Computed values

Formula	Space group	System	Method	Result
SnMoS2Se2	P3m1	+1.6% biaxial strain in the (0001) plane, other dimensions held	PBE+D3(BJ)	calculated VBM–CBM gap 0.00 eV
Y2Ga2AlInN6	P1	+1.6% biaxial strain in the (001) plane, other dimensions held	PBE	⟨d$_{NN}$⟩ 2.032 angstrom; shortest center-to-vertex distance in the Ga coordination polyhedron 1.951 angstrom; longest Ga–neighbour distance in the first coordination sphere 2.081 angstrom
orthorhombic Mo$_3$CoB$_3$	Cmcm, #63	-	PBE	ΔH$_f$ -0.51 eV atom⁻¹
Ba3Zr2HfO9	P4/mmm	-	SevenNet-0 (machine-learned potential)	G$_H$ 90.72 GPa; polycrystalline Young's modulus (Hill) 227.8 GPa; elastic stiffness coefficient c$_{11}$ 292.0 GPa; elastic stiffness coefficient c$_{12}$ 87.29 GPa; elastic stiffness coefficient c$_{13}$ 87.11 GPa; elastic stiffness coefficient c$_{33}$ 290.9 GPa